Calculated properties

- Ba2Pr2Co4O11 in P2/m: r²SCAN+U field gradient Vzz (Ba) -6.21 ×10²¹ V/m², field gradient's asymmetry (Ba) 0.76, quadrupole coupling size (Ba) 35.5 MHz, highest NQR line (Ba) 19.4 MHz
- CuCaSrO₂Cl₂ in I4mm: r²SCAN+U field gradient Vzz (O) 9.43 ×10²¹ V/m², field gradient's asymmetry (O) 0.27, quadrupole coupling size (O) 5.84 MHz, highest NQR line (O) 1.73 MHz
- CaMgIn6 in P-6m2: DFT-r2SCAN field gradient Vzz (Ca) 1.22 ×10²¹ V/m², field gradient's asymmetry (Ca) 0.00, quadrupole coupling size (Ca) 1.20 MHz, highest NQR line (Ca) 0.257 MHz, field gradient Vzz (Mg) 0.10 ×10²¹ V/m², field gradient's asymmetry (Mg) 0.00
- PdLaAsO in P4/nmm: DFT-r2SCAN field gradient Vzz (La) 10.2 ×10²¹ V/m², field gradient's asymmetry (La) 0.00, quadrupole coupling size (La) 50.8 MHz, highest NQR line (La) 10.9 MHz, field gradient Vzz (As) 2.72 ×10²¹ V/m², field gradient's asymmetry (As) 0.00
- KBiCl4 in C2/c: r²SCAN+rVV10 field gradient Vzz (K) 0.95 ×10²¹ V/m², field gradient's asymmetry (K) 0.91, quadrupole coupling size (K) 1.38 MHz, highest NQR line (K) 0.779 MHz, field gradient Vzz (Bi) 7.49 ×10²¹ V/m², field gradient's asymmetry (Bi) 0.53
- Y₆As₅F in C2/m: DFT-r2SCAN field gradient Vzz (F) -0.21 ×10²¹ V/m², field gradient's asymmetry (F) 0.38
- Al₂PdCl₈ in P2₁/c: r²SCAN+rVV10 field gradient Vzz (Al) 2.85 ×10²¹ V/m², field gradient's asymmetry (Al) 0.76, quadrupole coupling size (Al) 10.1 MHz, highest NQR line (Al) 2.78 MHz
- C₁₃H₁₀BrN₃O in P1̄: r²SCAN+rVV10 field gradient Vzz (O) -11.6 ×10²¹ V/m², field gradient's asymmetry (O) 0.89, quadrupole coupling size (O) 7.18 MHz, highest NQR line (O) 1.94 MHz, field gradient Vzz (Br) 76.1 ×10²¹ V/m², field gradient's asymmetry (Br) 0.04